First-principles data

With DFT-r2SCAN, we obtain for Ba$_{5}$RhAg$_{2}$ (space group C2/c, #15) a mean Bader basin volume V$_{Bader}$ of Ba of 37.9 Å³, a mean Bader basin volume V$_{Bader}$ of Rh of 39.8 Å³ and a mean Bader basin volume V$_{Bader}$ of Ag of 50.3 Å³.